Computed values

crystal	symmetry	system	functional	sum of C atomic spin populations [electrons]	sum of Si atomic spin populations [electrons]
4H-SiC	P6$_{3}$mc, no. 186	C–vacancy complex (C$_\text{Si}$–V$_\text{Si}$), polytype: 4H, defect charge: -1, total spin: 3/2, sites: hexagonal Si and quasi-cubic Si, approx. defect point group: Cs	DD-PBE0 on HSE06 geometries	2.83	0.17